Calculated properties

With DFT-HSE06, we obtain for Al_{Sn} in tetragonal rutile SnO₂ (in its lowest form at each charge) (remark: not checked against measurements) a (1+/0) level relative to the valence band maximum of 0.28 eV, a pressure coefficient of the energy separation from the VBM up to the (+1/0) level of -10 meV/GPa and a pressure derivative of the (+1/0) level depth below the conduction-band minimum of 65 meV/GPa. With DFT-r2SCAN, we obtain for an extra In atom in organosilicate low-k glass (SiCOH) with one methyl group bonded to each Si (mean over cells' lowest sites) (remark: not checked against measurements; the glass is a bond-switching model) a (1+/0) level relative to the valence band maximum of 3.98 eV. With r2SCAN with HSE06 band edges, we obtain for Mn_{Ti} in anatase (TiO₂) (remark: less sure for a partly filled d or f shell; the host's gap is unsure; this method missed its lab check) a (0/1-) level relative to the valence band maximum of 2.74 eV and a (0/1-) level's depth below the conduction band minimum of 0.89 eV. With DD-r2SCAN, we obtain for In_{Si} in 4H-SiC (on the hexagonal site of Si, net spin 1 μB at charge 0 and 0 μB at charge -1) a (0/1-) level relative to the valence band maximum of 0.54 eV and a (0/1-) level's depth below the conduction band minimum of 2.96 eV. With DFT-HSE06, we obtain for interstitial Ti in B4C [Cm] (remark: a lower state may be missing; less sure for a partly filled d or f shell; the host's gap may be too narrow; this method missed its lab check) a (3+/2+) level relative to the valence band maximum of 0.48 eV, a (3+/2+) level's depth below the conduction band minimum of 3.32 eV, a (2+/1+) level relative to the valence band maximum of 1.28 eV, a (2+/1+) level's depth below the conduction band minimum of 2.51 eV, a (1+/0) level relative to the valence band maximum of 1.94 eV and a (1+/0) level's depth below the conduction band minimum of 1.86 eV. Calculations on Pd_{Si} in alpha-quartz SiO₂ [P3₂21, no. 154] (net spin 2 μB at charge 0 and 1 μB at charge -1, in a metastable form at charge -1) with DFT-HSE06 (remark: the spin is unsure; a lower state was found) yield a (0/1-) level relative to the valence band maximum of 2.92 eV and a (0/1-) level's depth below the conduction band minimum of 4.90 eV. Calculations on one extra Al atom in amorphous SiC:H containing 42% H (mean over cells' lowest sites) with r2SCAN+rVV10 on r2SCAN geometries (remark: not checked against measurements; the glass is a bond-switching model; a charge between them is left out, as it didn't stay on the guest; inside a band) yield a (3+/1+) level relative to the valence band maximum of -0.40 eV. Calculations on OH on Se's site in free-standing monolayer PdSe2 (pentagonal) with r2SCAN+rVV10 + spin-orbit coupling (remark: such values missed their lab check) yield a (1+/0) level relative to the valence band maximum of -0.12 eV, a (1+/0) level's depth below the conduction band minimum of 1.73 eV, a (+1/0) charge transition level relative to the vacuum level of -5.73 eV, a (0/1-) level relative to the valence band maximum of 1.00 eV, a (0/1-) level's depth below the conduction band minimum of 0.60 eV and a (0/-1) charge transition level relative to the vacuum level of -4.61 eV. With dielectric-dependent range-separated hybrid r2SCAN, we obtain for P at the Se site of monolayer SnSe in its puckered, phosphorene-type phase (free-standing) (remark: a shallow level, mostly set by the cell's size; depends on the cell's size; such values missed their lab check) a (0/1-) level relative to the valence band maximum of 0.55 eV, a (0/1-) level's depth below the conduction band minimum of 1.64 eV and a (0/-1) charge transition level relative to the vacuum level of -4.53 eV. Calculations on Znᵢ in c-Si with DFT-HSE06 (remark: a lower state may be missing; a less sure level; may be too deep; this method missed its lab check) yield a (1+/0) level relative to the valence band maximum of 0.72 eV and a (1+/0) level's depth below the conduction band minimum of 0.42 eV. Calculations on Se-site Sn in free-standing 2H-WSe₂ single layer with rev-vdW-DF2 (remark: such values missed their lab check) yield a (1-/2-) level relative to the valence band maximum of 1.95 eV, a (1-/2-) level's depth below the conduction band minimum of -0.35 eV and a (-1/-2) charge transition level relative to the vacuum level of -3.37 eV. With G₀W₀@r2SCAN + r2SCAN relaxation energies, we obtain for interstitial N in Dy2O3 [Ia-3] (remark: a lower state may be missing; the host's gap may be too narrow; not converged with the cell's size; not checked against measurements; 4f levels left out) a (3+/2+) level relative to the valence band maximum of 0.69 eV and a (0/1-) level relative to the valence band maximum of 3.15 eV.